First-principles data

Q: What does r²SCAN give for SrCa4Sn15 (P4/mmm, No. 123)?
A: The interband ε2 (0.5 eV) is 199, the interband ε2 (0.75 eV) is 135, the interband ε2 (1 eV) is 86, the interband ε2 (1.25 eV) is 47, the interband ε2 (1.5 eV) is 39 and the interband ε2 (2 eV) is 19.